Simulation summary

When an Au substitutional on Mg (site 2 of 2) in clinopyroxene MgGeO3 in C2/c (x_Au = 25%) is calculated with r2SCAN, the net spin moment of the cell is 1 μB and the largest spin moment on one atom is 0.495 μB. We ran HSE06 on a Ba substitutional on K in KGaH in C2/m (1 out of 24) and found that its net spin moment of the cell is 1 μB and its largest spin moment on one atom is 0.028 μB. When a Se substitutional on Cl (2-fold site) in H4CdCN2OCl2 in P-1 (1 out of 8) is calculated with rVV10 (remark: doubtful: the cell isn't fully relaxed), the net spin moment of the cell is 1 μB and the largest spin moment on one atom is 0.412 μB. We ran r2SCAN+D3(BJ) on a neutral vacancy on the Ga sublattice in Sc3GaO6 in Cmc21 (40-atom supercell) and found that its net spin moment of the cell is 3 μB and its largest spin moment on one atom is 0.734 μB. When Sr substituting for K in KLaO2 in P63/mmc (1 in 8) is calculated with r2SCAN+D3(BJ)-ATM (remark: doubtful), the net spin moment of the cell is 0.000 μB and the largest spin moment on one atom is 0.000 μB. When an O substitutional on Cl (site 1 of 2) in Cs4AuHCl2 in P2/m (1 out of 8) is calculated with LDA, the net spin moment of the cell is 1 μB and the largest spin moment on one atom is 0.685 μB. When P substituting for Zn in kesterite Cu2ZnGeS4 in I-4 (1 in 5) is calculated with Hartree-Fock, the net spin moment of the cell is 1 μB and the largest spin moment on one atom is 0.438 μB. When a neutral vacancy on the Mg sublattice (site 1 of 2) in Mg2RuFeO6 in R3 (40-atom supercell) is calculated with AM05+U (remark: doubtful), the net spin moment of the cell is 10.01 μB and the largest spin moment on one atom is 4.107 μB.